First-principles data

Formula; Space group; System; Functional; Remark; Result
Lu- and Ta-codoped o-Hf0.5Zr0.5O2 (Pca2₁), Lu at 12.5% and Ta at 12.5% of the cation sublattice; -; fully relaxed Hf12Zr12Lu4Ta4O64 supercell, one special quasi-random structure; LDA; -; "⟨ε^S⟩, static relative permittivity 23.1; ε_aa(0) at fixed strain, a being the long axis 20.7; ε_22(0), electronic plus ionic, at fixed strain 25.7; static dielectric constant parallel to the polarization axis c at constant strain 23.0"
product complex (PC) for the ligand exchange MoOF4(g) + AlCl3(g) → MoOClF3(g) + AlCl2F(g); -; multiplicity: singlet; ωB97X-V; -; "d(Al–F) for the bond formed by the reaction 1.75 angstrom; bond order (Mayer) of the Al–F bond formed on going from reactants to products 0.71"
amorphous In-Ga-Zn oxide (In:Ga:Zn = 3:2:1); -; "Ga atom (bonded to 6 O; 3.31 Å from the defect) at interstitial H (charge -1; as H on metal; nearest metals Ga at 1.6 Å, In at 2.5 Å, In at 2.7 Å, Ga at 3.2 Å and Ga at 3.3 Å)"; r2SCAN; "not checked against measurements; a learned potential made the glass; usually not the lowest form at this charge; includes a lasting rearrangement of the glass; without the cell's charged background, about 0.2 eV higher per unit of positive charge; with the core hole its sign may differ"; "initial-state contribution to the Ga 1s binding energy shift from the average over Ga atoms in the defect-free film -0.28 eV; change in the atom's initial-state Ga 1s binding energy on introducing the defect 0.20 eV"
aqueous conversion of [Sc(OH)2(H2O)4]⁺ (octahedral, singlet) to [Sc(OH)2(H2O)5]⁺ (pentagonal bipyramidal, singlet); -; balanced with H2O(l); r2SCAN-D4/SMD//B3LYP-D4 with no outer waters; "not checked against measurements; a structure keeps a stray imaginary mode"; standard Gibbs energy difference (products − reactants) at 25 °C 19.3 kJ/mol
gaseous CH3Cl; -; name: chloromethane; ωB97X-D3(BJ); -; "zero-point energy correction 1.037 eV; lowest vibrational frequency in the harmonic approximation 766 cm-1; max. harmonic vib. freq. 3198 cm-1"
single Ta atom on freestanding 1T-HfS2 monolayer with two S vacancies at nearest sites on opposite faces; -; -; r2SCAN+rVV10; not checked against measurements; penetration barrier through the sheet from the landing site 1.89 eV
Na3AgIn2 intermetallic; No. 227; cell and coordinates from the r²SCAN meta-GGA; PBEsol + Boltzmann transport with a constant mean free path; "the same calculation in r2SCAN missed its lab check; may not be converged"; ordinary low-field Hall coefficient R_H at 295 K (negative for electrons) 5.17 ×10⁻¹⁰ m³/C
Mg-doped polar orthorhombic HfO2 (Pca2₁) with Mg on 3.12% of cation sites and charge-compensating vacancies on 1.56% of O sites; -; (001)-oriented film at +3% epitaxial strain, biaxial, one Hf31MgO63 special quasirandom structure, uniform switching through the Pbcm phase, oxygen ions passing through the cation planes; PBEsol; not checked against measurements; "polarization reversal barrier 168.6 meV per formula unit; relative energy of the reversed state (initial state = 0, dopants not redistributed) 0.0 meV per formula unit; P_s = ΔP/2 along the c axis 72.2 μC/cm²"
cobalt disilicide; No. 225; Li diffusing by the vacancy mechanism, substituting for Si, as a complex with a vacant Si site; PBEsol on r2SCAN geometries; "the same calculation in r2SCAN missed its lab check; an upper bound; a lower path may be missing"; extrinsic diffusion activation energy (fixed vacancy concentration) 1.45 eV
isolated neutral Ar–Zr atom pair; -; lowest electronic state found, unrestricted calculation; scalar-relativistic ωB97M-V; unlike r2SCAN's; "N_α − N_β at R = 2.4 Å 2; N_α − N_β at R = 2.6 Å 2; N_α − N_β at R = 2.8 Å 2; N_α − N_β at R = 3 Å 2"
Ni2Si; Pnma; free-standing 0.7 nm thick (001) film, 12 atomic layers, both faces Ni-terminated and cut 0.64 Å above the next Si layer, 300 K, current along [010]; PBEsol on rescaled r2SCAN geometries; not checked against measurements; "Sharvin conductance per width G_Sh/W at a Fermi-level offset of -0.2 eV 5.91 G₀/nm; Sharvin conductance per width G_Sh/W at a Fermi-level offset of -0.1 eV 5.68 G₀/nm; Sharvin conductance per width G_Sh/W at a Fermi-level offset of +0.1 eV 6.24 G₀/nm; Sharvin conductance per width G_Sh/W at a Fermi-level offset of +0.2 eV 7.27 G₀/nm"
cleavage of the Si–O bond by aqueous HF2⁻ in the Si(OSiH3)2Cl-OSiH3 cluster model of SiO2; -; microsolvated by 3 extra waters, 1 mol/L etchant, associative route; r2SCAN-D4/SMD//B3LYP-D4; "this method missed its lab check; in ωB97M-V/SMD it lies below a neighboring minimum, so is no barrier from that side"; Gibbs free energy of the second transition state (H transfer) relative to the separated reactants at 25 °C 25.8 kJ/mol
rutile TiO2 with 2 Sc for Ti and 1 O vacancy in 8 formula units; -; lowest arrangement found, (110) film clamped to the lattice of MoO2, space group Cm, the ideal rutile cell's axes a ≤ b, single domain at 0 K and fixed strain; LDA; "the same calculation in r2SCAN+rVV10 missed its lab check; for one orientation of the dopants; r2SCAN+rVV10 missed a lab check of how strain shifts anatase's soft mode; undoped rutile TiO2 comes out much too soft"; "out-of-plane induced polarization at 1 MV/cm (softer sense) 0.86 μC/cm²; capacitive energy density at 1 MV/cm (E ⊥ film plane, softer bias direction) 0.43 J/cm³"
hafnium monosilicide; No. 62; Hf interstitial (Hf_i), Hf–Hf dumbbell centered on the Hf lattice site, lowest-energy dumbbell identified; RPBE + dilute-defect thermodynamics; not checked against measurements; "apparent activation energy of defect formation at 300 °C in the perfectly stoichiometric compound 8.93 eV; effective defect formation energy E_f,eff from the local Arrhenius slope of concentration at 300 °C, off-stoichiometric with 0.2 at.% excess Hf 6.93 eV; effective defect formation energy E_f,eff from the local Arrhenius slope of concentration at 300 °C, off-stoichiometric with 0.2 at.% excess Si 10.37 eV"
4H-silicon carbide; No. 186; Mo interstitial (Mo_i), 4H polytype, neutral, 1e20 defects/cm³, 300 K, relaxation-time approximation; PBEsol (partly with r2SCAN force constants) + T-matrix and Boltzmann transport; "the same calculation in r2SCAN missed its lab check; from a small supercell, whose images affect the defect strongly; the force constants are rough"; "vibrational frequency below which modes carry 50% of the phonon heat flux 2.3 THz; MFP below which phonons contribute 50% of the lattice thermal conductivity 1400 nm"
NH2 adsorbed on a (111) iridium surface already carrying 3.1 acetylacetonate groups per square nanometer; -; 1.61 nm² cell, acac: acetylacetonate; RPBE//rev-vdW-DF2; "the same calculation in rev-vdW-DF2 missed its lab check on clean surfaces; the layer rearranges into a lower form than its reference; the layer has a lower arrangement that the search missed; the search may have missed a lower arrangement of the layer; the clean surface's cell may differ in width"; weakening of adsorption relative to the clean surface (positive if weaker) 0.92 eV
amorphous-phase Al3O3N; -; reaction Al-N + H2O → Al-OH + H-N of one molecule with one Al-N bond, at one 1.87 Å bond picked for a low transition state, with the attacked Al bonded to 2 O and 2 N, and the leaving N to 4 Al at angles of 82°, 110° and 156° to the bond, at the transition state; r2SCAN+rVV10; a learned potential made the glass; "imaginary frequency (rest of the glass fixed) 780 cm-1; Al···N separation of the attacked centre and the leaving atom 2.13 angstrom; d(Al–O) between the attacked atom and the O from the molecule 1.93 angstrom; distance of the transferred hydrogen atom from the molecule's oxygen atom 1.17 angstrom; separation between the departing nitrogen and the hydrogen being transferred 1.35 angstrom"
interstitial H2 molecule in a-InGaZnO of composition In:Ga:Zn = 1:1:2; -; averaged over sites bordering voids; HSE06 + transition-state theory with r2SCAN prefactors; "a learned potential made the glass; not checked against measurements"; "log10 rate constant (s⁻¹) for the lowest-barrier conversion of H2 into one metal-bound H and a hydroxyl, q = 0, T = 100 °C 5.6; log10 rate constant (s⁻¹) for the lowest-barrier conversion of H2 into one metal-bound H and a hydroxyl, q = 0, T = 250 °C 7.4; log10 rate constant (s⁻¹) for the lowest-barrier conversion of H2 into one metal-bound H and a hydroxyl, q = 0, T = 400 °C 8.3"
Sc3P; Pnma; -; RPBE//rev-vdW-DF2; not checked against measurements; "ΔG_f at T = 200 °C (harmonic, reference states: solid Sc, black P) -0.793 eV/atom; ΔG_f at T = 300 °C (harmonic, reference states: solid Sc, black P) -0.790 eV/atom; ΔG_f at T = 400 °C (harmonic, reference states: solid Sc, black P) -0.788 eV/atom"
tetragonal (P42/nmc) phase of HfO2 doped with Gd on 6.25% of cation sites, with 1.56% of the O sites vacant for charge compensation; -; ε_xx = ε_yy = +3% referred to the polar phase's (001) plane, this phase's own lowest-energy orientation, one SQS realization, Hf30Gd2O63; r2SCAN+rVV10; "not checked against measurements; the tetragonal cell is distorted, and is tetragonal only on average"; "shortest lattice parameter of the pseudocubic cell 5.055 angstrom; length of the middle pseudocubic axis 5.187 angstrom; pseudocubic long-axis length 5.408 angstrom"
low-density amorphous structure of InGaZnO4 at 5.53 grams per cubic centimetre; -; O atom (neighbours Ga at 1.84 Å (which has 4 O), Ga at 1.84 Å (4 O), Zn at 1.93 Å (4 O)), quenched structure 3, no defects, broadening of 1 eV, energy axis shifted so the ZnO peak matches experiment; r2SCAN with a full core hole; "such values missed their lab check; a learned potential made the glass"; "oxygen K-edge photoabsorption onset (defined by σ reaching 0.25 Mb) 532.48 eV; intensity-weighted mean energy of the O K-edge absorption (528–548 eV) 538.89 eV; photon energy of the 1st of 4 absorption maxima at the oxygen K edge 535.0 eV; position of the 2nd of 4 oxygen K-edge absorption peaks 538.3 eV; energy of the 3rd of 4 peaks in the O K-edge XAS spectrum 541.9 eV; O K-edge XAS peak position (4th of 4 peaks) 545.6 eV"
LaRuSi (lanthanum ruthenium silicide); No. 129; cell and coordinates from the r²SCAN meta-GGA; PBEsol; -; "ρ₀λ product along a (constant mean free path approximation) 17.7 ×10⁻¹⁶ Ω m²; (ρ₀λ)_c, constant mean free path 12.3 ×10⁻¹⁶ Ω m²; ratio λ/⟨σ⟩ of mean free path to direction-averaged conductivity (constant λ) 15.4 ×10⁻¹⁶ Ω m²"
splitting of surface-bound SiHCl2 into surface-bound SiHCl and one chlorine adatom on the molybdenum/silicon-terminated (110) face of tetragonal MoSi2; -; -; optB88-vdW//rev-vdW-DF2; the same calculation in rev-vdW-DF2 missed its lab check; intrinsic activation energy of the surface step, from the adsorbed reactant 0.09 eV
Sc-doped wurtzite AlN with Sc on 16.7% of cation sites; -; (0001) thin film, in-plane biaxial strain -3%, one Al40Sc8N48 quasirandom supercell, homogeneous ferroelectric switching along the path through the planar h-BN-like configuration; r2SCAN+rVV10; not checked against measurements; "polarization reversal barrier 587.3 meV per formula unit; relative energy of the reversed state (initial state = 0, dopants not redistributed) 1.6 meV per formula unit"
O atom occupying a grain-boundary interstice in hcp Ru, asymmetric 22° boundary, (10 -9 -1 7)/(5 -11 6 7); -; stability rank 114 (of 136 sites, from the most stable down) by ML interatomic potential, 0.84 solute atoms per nm² of area; r2SCAN; not checked against measurements; ΔE_seg (reference: solute at its most stable site in bulk Ru, negative = favourable) -0.38 eV
clean α-Al2O3(0001); -; Cl atom (bonded to Al of the surface) of reacted SiHCl3 (split into Cl2HSi (on Al and O) and Cl (on Al)), surface coverage 0.73 nm⁻²; r2SCAN ΔSCF on r2SCAN+rVV10 geometries; "not checked against measurements; other products may be lower"; "ΔBE(Cl 2p3/2) vs. Cl bonded to Si in SiHCl3(g) -3.07 eV; Cl 2p3/2 CLS in the initial-state approximation, relative to Cl bonded to Si in isolated SiHCl3 molecules -2.19 eV; final-state relaxation contribution to the Cl 2p3/2 chemical shift from chlorine bonded to silicon in the free SiHCl3 molecule -0.88 eV"
O vacancy near the interface of HfO2/SiO2 on the (001) surface of Si; -; 0.3 Å into the Si from interface 1, the upper (001) face of Si against SiO2, total charge 0, reaction: Si-Si + H2O → Si-OH + H-Si; r2SCAN + transition-state theory with a kT/h prefactor; "one path at one site in one model; not checked against measurements"; "lg(k_f/s⁻¹), ZPE-corrected, at 125 °C -25.7; lg(k_f/s⁻¹), ZPE-corrected, at 400 °C -9.7; log10 of the ZPE-corrected reverse rate constant in s⁻¹ at 125 °C -6.8; log10 of the ZPE-corrected reverse rate constant in s⁻¹ at 400 °C 1.5"
gas-phase dissociative ionization e⁻ + SiCl2(OSiMe3) → SiCl2 + OSiMe3⁺ (rearranged) + 2 e⁻; -; -; r2SCAN-D4//ωB97X-D3(BJ); not checked against measurements; thermochemical reaction threshold ΔE(0 K) 10.12 eV
amorphous In-Ga-Zn-O (In:Ga:Zn = 2:3:1); -; O atom (bonded to 2 In and 1 Ga at 1.77 to 2.09 Å), melt-quench model no. 2, without defects; HSE06 on r2SCAN geometries; "such values missed their lab check; a learned potential made the glass"; NQCC C_Q for ¹⁷O 4.42 MHz
Ga-substituted Al0.67Sc0.33N in the layered hexagonal phase, kept flat, with Ga at 16.7% cation-site occupancy; -; on a wurtzite-phase (0001) template at +1% epitaxial strain, single quasirandom Al24Sc16Ga8N48 supercell; LDA; not checked against measurements; energy relative to the wurtzite film 166.6 meV per formula unit
cyclo[C(CH3)(SiH3)CHCHCHCH] adsorbate on the Si-terminated PtSi(011) facet (axes b < a < c); -; -; rev-vdW-DF2; this method missed its lab check on binding energies; "Gibbs adsorption energy within the harmonic approximation at 200 °C and 10 Pa -0.37 eV; Gibbs adsorption energy within the harmonic approximation at 300 °C and 10 Pa -0.07 eV; Gibbs adsorption energy within the harmonic approximation at 400 °C and 10 Pa 0.22 eV"
isolated neutral Ba–Ta atom pair; -; lowest electronic state found, classical scattering, repulsive part of the potential, Ba projectile on a stationary Ta target, lab-frame energy; scalar-relativistic r2SCAN; not checked against measurements; "S_n at 176 eV 499 eV Å²; S_n at 528 eV 972 eV Å²; S_n at 1759 eV 1860 eV Å²; S_n at 5277 eV 3130 eV Å²"